When monoclinic Np₂CsSe₆ (C2/m, No. 12) is calculated with r²SCAN+rVV10, the main component Vzz of the EFG tensor at Cs is -8.86 ×10²¹ V/m², the (Vxx − Vyy)/Vzz at the Cs site is 0.11, the absolute value of the nuclear quadrupole coupling constant of cesium is 0.735 MHz and the max. NQR freq. (Cs) is 0.157 MHz.
We ran r²SCAN+rVV10 on monoclinic Ga₅NaI₆ (C2/m, No. 12) and found that its main component Vzz of the EFG tensor at Na is 0.061 ×10²¹ V/m², its (Vxx − Vyy)/Vzz at the Na site is 0.01, its absolute value of the nuclear quadrupole coupling constant of sodium is 0.152 MHz and its max. NQR freq. (Na) is 0.076 MHz.
We ran r²SCAN on monoclinic Ag₂Ca₆Sr (C2/m, No. 12) and found that its main component Vzz of the EFG tensor at Sr is -1.91 ×10²¹ V/m², its (Vxx − Vyy)/Vzz at the Sr site is 0.43, its absolute value of the nuclear quadrupole coupling constant of strontium is 14.1 MHz, its max. NQR freq. (Sr) is 2.31 MHz, its main component Vzz of the EFG tensor at Ag is 3.13 ×10²¹ V/m² and its (Vxx − Vyy)/Vzz at the Ag site is 0.47.
We ran r²SCAN on orthorhombic RuMgSc (Cmcm, No. 63) and found that its main component Vzz of the EFG tensor at Sc is 2.01 ×10²¹ V/m², its (Vxx − Vyy)/Vzz at the Sc site is 0.69, its absolute value of the nuclear quadrupole coupling constant of scandium is 10.7 MHz, its max. NQR freq. (Sc) is 2.17 MHz, its main component Vzz of the EFG tensor at Mg is 0.93 ×10²¹ V/m² and its (Vxx − Vyy)/Vzz at the Mg site is 0.96.
When monoclinic Pt₃BaGe₂ (C2/m, No. 12) is calculated with r²SCAN, the main component Vzz of the EFG tensor at Ba is -11.3 ×10²¹ V/m², the (Vxx − Vyy)/Vzz at the Ba site is 0.10, the absolute value of the nuclear quadrupole coupling constant of barium is 64.6 MHz and the max. NQR freq. (Ba) is 32.4 MHz.
When monoclinic Ra₂CuO₆H₆ (P2₁/c, No. 14) is calculated with r²SCAN+U, the main component Vzz of the EFG tensor at Ra is -12.5 ×10²¹ V/m², the (Vxx − Vyy)/Vzz at the Ra site is 0.82, the main component Vzz of the EFG tensor at Cu is -9.29 ×10²¹ V/m², the (Vxx − Vyy)/Vzz at the Cu site is 0.08, the absolute value of the nuclear quadrupole coupling constant of copper is 49.4 MHz and the max. NQR freq. (Cu) is 24.7 MHz.
We ran r²SCAN on Y2Cu4Ga3Si (P-4m2) and found that its main component Vzz of the EFG tensor at Y is 3.08 ×10²¹ V/m², its (Vxx − Vyy)/Vzz at the Y site is 0.50, its main component Vzz of the EFG tensor at Si is -2.99 ×10²¹ V/m² and its (Vxx − Vyy)/Vzz at the Si site is 0.00.
We ran r²SCAN+rVV10 on rhombohedral LaLiNa₂Br₆ (R3, No. 146) and found that its main component Vzz of the EFG tensor at Li is 0.005 ×10²¹ V/m², its (Vxx − Vyy)/Vzz at the Li site is 0.00, its absolute value of the nuclear quadrupole coupling constant of lithium is 0.0050 MHz, its max. NQR freq. (Li) is 0.0025 MHz, its main component Vzz of the EFG tensor at La is 0.40 ×10²¹ V/m² and its (Vxx − Vyy)/Vzz at the La site is 0.00.
When orthorhombic MnMgB₁₄ (Imma, No. 74) is calculated with r²SCAN, the main component Vzz of the EFG tensor at Mg is 1.62 ×10²¹ V/m², the (Vxx − Vyy)/Vzz at the Mg site is 0.70, the absolute value of the nuclear quadrupole coupling constant of magnesium is 7.77 MHz, the max. NQR freq. (Mg) is 2.16 MHz, the main component Vzz of the EFG tensor at Mn is 9.03 ×10²¹ V/m² and the (Vxx − Vyy)/Vzz at the Mn site is 0.88.
We ran r²SCAN+rVV10 on orthorhombic BiNaK₂Sb₂ (Ibam, No. 72) and found that its main component Vzz of the EFG tensor at K is -0.57 ×10²¹ V/m², its (Vxx − Vyy)/Vzz at the K site is 0.17, its absolute value of the nuclear quadrupole coupling constant of potassium is 0.828 MHz, its max. NQR freq. (K) is 0.416 MHz, its main component Vzz of the EFG tensor at Na is 0.23 ×10²¹ V/m² and its (Vxx − Vyy)/Vzz at the Na site is 0.93.
We ran r²SCAN on tetragonal Ni₈BaAs₄ (I4/m, No. 87) and found that its main component Vzz of the EFG tensor at Ba is 11.2 ×10²¹ V/m², its (Vxx − Vyy)/Vzz at the Ba site is 0.00, its absolute value of the nuclear quadrupole coupling constant of barium is 63.7 MHz, its max. NQR freq. (Ba) is 31.9 MHz, its main component Vzz of the EFG tensor at As is -4.81 ×10²¹ V/m² and its (Vxx − Vyy)/Vzz at the As site is 0.89.
When monoclinic Ti₂MgO₅ (C2/c, No. 15) is calculated with r²SCAN, the main component Vzz of the EFG tensor at Mg is -0.83 ×10²¹ V/m², the (Vxx − Vyy)/Vzz at the Mg site is 0.32, the absolute value of the nuclear quadrupole coupling constant of magnesium is 4.01 MHz, the max. NQR freq. (Mg) is 1.18 MHz, the main component Vzz of the EFG tensor at Ti is 1.79 ×10²¹ V/m² and the (Vxx − Vyy)/Vzz at the Ti site is 0.34.
When monoclinic Nb₂Ti₂LaNa₃O₁₂ (C2, No. 5) is calculated with r²SCAN, the main component Vzz of the EFG tensor at La is -13.1 ×10²¹ V/m², the (Vxx − Vyy)/Vzz at the La site is 0.95, the absolute value of the nuclear quadrupole coupling constant of lanthanum is 65.4 MHz, the max. NQR freq. (La) is 12.7 MHz, the main component Vzz of the EFG tensor at Ti is 1.37 ×10²¹ V/m² and the (Vxx − Vyy)/Vzz at the Ti site is 0.18.
We ran r²SCAN on orthorhombic Al₂Pt₅Ni (Pbam, No. 55) and found that its main component Vzz of the EFG tensor at Ni is -2.60 ×10²¹ V/m², its (Vxx − Vyy)/Vzz at the Ni site is 0.64, its absolute value of the nuclear quadrupole coupling constant of nickel is 10.2 MHz, its max. NQR freq. (Ni) is 5.44 MHz, its main component Vzz of the EFG tensor at Al is 0.67 ×10²¹ V/m² and its (Vxx − Vyy)/Vzz at the Al site is 0.52.
We ran r²SCAN+rVV10 on monoclinic Eu₂CsI₅ (P2₁/c, No. 14) and found that its main component Vzz of the EFG tensor at Cs is 3.03 ×10²¹ V/m², its (Vxx − Vyy)/Vzz at the Cs site is 0.53, its absolute value of the nuclear quadrupole coupling constant of cesium is 0.252 MHz and its max. NQR freq. (Cs) is 0.052 MHz.
When KSrPO4 (Pnma) is calculated with r²SCAN, the main component Vzz of the EFG tensor at K is 1.20 ×10²¹ V/m², the (Vxx − Vyy)/Vzz at the K site is 0.04, the absolute value of the nuclear quadrupole coupling constant of potassium is 1.75 MHz, the max. NQR freq. (K) is 0.873 MHz, the main component Vzz of the EFG tensor at Sr is -4.83 ×10²¹ V/m² and the (Vxx − Vyy)/Vzz at the Sr site is 0.97.
When LaMnTeO6 (C2/c) is calculated with r²SCAN+U, the main component Vzz of the EFG tensor at La is -11.6 ×10²¹ V/m², the (Vxx − Vyy)/Vzz at the La site is 0.23, the absolute value of the nuclear quadrupole coupling constant of lanthanum is 57.9 MHz, the max. NQR freq. (La) is 12.4 MHz, the main component Vzz of the EFG tensor at Mn is -4.89 ×10²¹ V/m² and the (Vxx − Vyy)/Vzz at the Mn site is 0.43.
We ran r²SCAN on trigonal Ti₂YSr₃O₉ (P3̄m1, No. 164) and found that its main component Vzz of the EFG tensor at Y is -6.77 ×10²¹ V/m², its (Vxx − Vyy)/Vzz at the Y site is 0.00, its main component Vzz of the EFG tensor at Ti is 0.89 ×10²¹ V/m², its (Vxx − Vyy)/Vzz at the Ti site is 0.00, its absolute value of the nuclear quadrupole coupling constant of titanium is 5.33 MHz and its max. NQR freq. (Ti) is 1.14 MHz.
We ran r²SCAN on monoclinic Au₆Cu₂Mn (C2/m, No. 12) and found that its main component Vzz of the EFG tensor at Mn is -1.97 ×10²¹ V/m², its (Vxx − Vyy)/Vzz at the Mn site is 0.80, its absolute value of the nuclear quadrupole coupling constant of manganese is 15.7 MHz, its max. NQR freq. (Mn) is 4.29 MHz, its main component Vzz of the EFG tensor at Cu is -0.80 ×10²¹ V/m² and its (Vxx − Vyy)/Vzz at the Cu site is 0.58.
When trigonal SnRb₂F₆ (P3̄m1, No. 164) is calculated with r²SCAN, the main component Vzz of the EFG tensor at Rb is -0.70 ×10²¹ V/m², the (Vxx − Vyy)/Vzz at the Rb site is 0.00, the absolute value of the nuclear quadrupole coupling constant of rubidium is 2.27 MHz, the max. NQR freq. (Rb) is 1.14 MHz, the main component Vzz of the EFG tensor at Sn is 3.33 ×10²¹ V/m² and the (Vxx − Vyy)/Vzz at the Sn site is 0.00.
We ran r²SCAN+rVV10 on C12H21CuN2Si (P-1) and found that its main component Vzz of the EFG tensor at Cu is -11.9 ×10²¹ V/m², its (Vxx − Vyy)/Vzz at the Cu site is 0.26, its absolute value of the nuclear quadrupole coupling constant of copper is 63.1 MHz, its max. NQR freq. (Cu) is 31.9 MHz, its main component Vzz of the EFG tensor at Si is 4.07 ×10²¹ V/m² and its (Vxx − Vyy)/Vzz at the Si site is 0.46.
When CsUTaS6 (P312) is calculated with r²SCAN+rVV10, the main component Vzz of the EFG tensor at Cs is -6.88 ×10²¹ V/m², the (Vxx − Vyy)/Vzz at the Cs site is 0.00, the absolute value of the nuclear quadrupole coupling constant of cesium is 0.571 MHz, the max. NQR freq. (Cs) is 0.122 MHz, the main component Vzz of the EFG tensor at U is -3.36 ×10²¹ V/m² and the (Vxx − Vyy)/Vzz at the U site is 0.00.
When tetragonal RhRu₄FeSc₂B₂ (P4/mbm, No. 127) is calculated with r²SCAN, the main component Vzz of the EFG tensor at Sc is 2.59 ×10²¹ V/m², the (Vxx − Vyy)/Vzz at the Sc site is 0.49, the absolute value of the nuclear quadrupole coupling constant of scandium is 13.8 MHz, the max. NQR freq. (Sc) is 2.89 MHz, the main component Vzz of the EFG tensor at Fe is -0.87 ×10²¹ V/m² and the (Vxx − Vyy)/Vzz at the Fe site is 0.00.
When monoclinic RuNiLa₂ (P2₁/m, No. 11) is calculated with r²SCAN, the main component Vzz of the EFG tensor at Ni is 2.89 ×10²¹ V/m², the (Vxx − Vyy)/Vzz at the Ni site is 0.02, the absolute value of the nuclear quadrupole coupling constant of nickel is 11.3 MHz, the max. NQR freq. (Ni) is 5.66 MHz, the main component Vzz of the EFG tensor at Ru is 5.98 ×10²¹ V/m² and the (Vxx − Vyy)/Vzz at the Ru site is 0.87.